Crystal, System, Theory, Remark, Reciprocal of the direction-averaged inverse hole effective mass [m0]
Sn3SSe5, "nanosheet, biaxial in-plane strain ε = +2%", GLLB-SC, -, 0.435
NbSI2, nanosheet, DFT-LDA, doubtful, 4.303